| Crystal | Symmetry | experiment | Method | Result |
|---|---|---|---|---|
| rubidium uranium neptunium sulfide (Rb3U2NpS6) | No. 12 | - | r2SCAN+rVV10 | formation energy per atom -1.8 eV/atom |
| potassium thallium silver fluoride (KTl2AgF8) | No. 47 | - | r²SCAN | per-atom electron population of the occupied Ag(4d) states 9.9; VBM-referenced center of mass of the occupied Ag 4d partial DOS -0.45 eV; per-atom electron population of the occupied F(2p) states 5.6; VBM-referenced center of mass of the occupied F 2p partial DOS -3.46 eV |
| BaAg2HfSe4 | I222 | - | r2SCAN+rVV10 | 11 component of the elastic stiffness tensor in Voigt notation 72.3 GPa; 12 component of the elastic stiffness tensor in Voigt notation 33.3 GPa; 13 component of the elastic stiffness tensor in Voigt notation 27.6 GPa; 22 component of the elastic stiffness tensor in Voigt notation 47.4 GPa; 23 component of the elastic stiffness tensor in Voigt notation 23.7 GPa; 33 component of the elastic stiffness tensor in Voigt notation 52.7 GPa |
| rubidium calcium uranium selenide (Rb3Ca2USe6) | No. 12 | - | r2SCAN+rVV10 | formation energy per atom -1.8 eV/atom |
| plutonium technetium nitride (Pu2TcN3) | No. 71 | - | r²SCAN | V/N 14 Å3/atom |
| CdScO(AsO4) | No. 15 | - | r²SCAN | me* 0.43 mₑ |
| Ni2FeO2(BO3) | No. 55 | density 5.19 g/cm³ (bonaccordite, calculated from X-ray cell) | r2SCAN+U | G-modulus 83.2 GPa; elastic modulus (E) 218 GPa; Poisson's ratio 0.31; density ρ 5.16 g/cm^3; modulus of hydrostatic compression 189 GPa; elastic anisotropy (universal index) 0.68 |
| intermetallic ScCuAl | No. 189 | - | r²SCAN | real part of the relative permittivity at 633 nm -1.8; imaginary part of the dielectric function at 633 nm 18 |
| K4LiPu3O12 | Im-3m | - | r²SCAN | net magnetization 0.1 μ_B/atom |
| Rb4Nb2Si8O23 | No. 2 | - | r2SCAN shifted to the HSE06 gap | n(589 nm) at 15° from c 1.63; real part of the refractive index at 589 nm with the electric field 52° off the a axis 1.64; real part of the refractive index at 589 nm with the electric field 38° off the a axis 1.68 |
| cesium neptunium fluoride (Cs4NpF10) | No. 87 | - | r2SCAN+U | μ0M 0.033 T |
| La6SbAs2Te3 | No. 12 | - | r2SCAN+rVV10 | size of the As NMR quadrupolar coupling CQ 7.23 MHz; max. NQR freq. (As) 3.87 MHz |